{"compound": "Cu2MnHfS4", "space_group": "Pm, #6", "method": "r2SCAN+rVV10", "mass density [g/cm³]": 5.63, "energy above the convex hull of competing phases [meV atom⁻¹]": 16, "energy of cohesion [eV per atom]": 4.87}